Calculated properties

According to ωB97M-V/C-PCM//B3LYP-D4, the oxidation of the Ge–Si bond in SiGe (modeled by the cluster GeH(SiH<sub>3</sub>)(OH)-SiH<sub>3</sub>) by H<sub>2</sub>O<sub>2</sub> combined with NH<sub>3</sub> in aqueous solution (3 extra explicit H2O, preassociated etchant at 1 mol/L, multistep oxidation) (remark: this method missed its lab check) has a Gibbs energy of the reactant complex relative to the separated reactants (25 °C) of 25.5 kJ/mol, a Gibbs energy of the first transition state relative to the separated reactants (Si-O forms and H transfer, 25 °C) of 57.9 kJ/mol, a Gibbs energy of the intermediate relative to the separated reactants (with the bond whole, 25 °C) of 39.5 kJ/mol, a Gibbs energy of the second transition state relative to the separated reactants (Ge-O forms, Ge-Si breaks, O-O breaks and 2 H transfers, 25 °C) of 62.7 kJ/mol and a Gibbs energy of the product complex relative to the separated reactants (25 °C) of -418.0 kJ/mol. According to ωB97M-V/SMD//B3LYP-D4, the aqueous cleavage of the Ti-N bond of Ti(NH2)3-NHTi(NH2)3 (a cluster model of a nitrogen-rich nitride of Ti) by HO2⁻ (keeping its O-O bond) (3 added explicit waters, c(etchant) = 1 mol/L, via initial addition of the new group to the metal) (remark: this method missed its lab check; includes the metal's uptake of water; the metal may hold too few waters; forms with a further bridge, which can be much lower, were left out) has a Gibbs energy of the reactant complex relative to the separated reactants (25 °C) of -289.0 kJ/mol, a Gibbs energy of the first transition state relative to the separated reactants (Ti-O forms and H transfer, 25 °C) of -288.2 kJ/mol, a Gibbs energy of the first intermediate relative to the separated reactants (with the bond whole and a new group other than water on the metal, 25 °C) of -302.0 kJ/mol, a Gibbs energy of the second intermediate relative to the separated reactants (with the bond whole and a new group other than water on the metal, 25 °C) of -337.4 kJ/mol, a Gibbs energy of the third transition state relative to the separated reactants (H transfer, 25 °C) of -326.9 kJ/mol and a Gibbs energy of the third intermediate relative to the separated reactants (with the bond whole and a new group other than water on the metal, 25 °C) of -344.4 kJ/mol. At the ωB97M-V/SMD//B3LYP-D4 level, the aqueous oxidation of the Si-Ge bond of SiH2(GeH3)-GeH3 (a cluster model of SiGe) by HO2⁻ (4 further explicit waters, etchant at 1 mol/L, multistep oxidation) (remark: this method missed its lab check) shows a Gibbs energy of the reactant complex relative to the separated reactants (25 °C) of 19.7 kJ/mol, a Gibbs energy of the first transition state relative to the separated reactants (Si-O forms, 25 °C) of 34.6 kJ/mol, a Gibbs energy of the intermediate relative to the separated reactants (adduct, 25 °C) of 17.3 kJ/mol, a Gibbs energy of the second transition state relative to the separated reactants (Ge-O forms, Si-Ge breaks, O-O breaks and H transfer, 25 °C) of 50.1 kJ/mol and a Gibbs energy of the product complex relative to the separated reactants (25 °C) of -416.9 kJ/mol. At the ωB97M-V/C-PCM//B3LYP-D4 level, the breaking of the Ge–F bond in Ge(OH)<sub>3</sub>-F by aqueous HF<sub>2</sub>⁻ (3 additional explicit water molecules, 1 M etchant, associative mechanism) (remark: this method missed its lab check) shows a Gibbs energy of the reactant complex relative to the separated reactants (25 °C) of 1.4 kJ/mol, a Gibbs energy of the first transition state relative to the separated reactants (Ge-F forms and H transfer, 25 °C) of 8.8 kJ/mol, a Gibbs energy of the intermediate relative to the separated reactants (adduct, 25 °C) of -20.7 kJ/mol, a Gibbs energy of the second transition state relative to the separated reactants (Ge-F breaks and H transfer, 25 °C) of 3.6 kJ/mol and a Gibbs energy of the product complex relative to the separated reactants (25 °C) of -20.9 kJ/mol.